Simulation summary

1. C$_{8}$H$_{10}$CoN$_{4}$O$_{6}$S$_{2}$ (P$\bar{1}$): r2SCAN+rVV10 magnetization M 0.10 μB per atom
2. Ruddlesden-Popper Sr$_{2}$CoO$_{4}$: r2SCAN magnetization M 0.29 μB per atom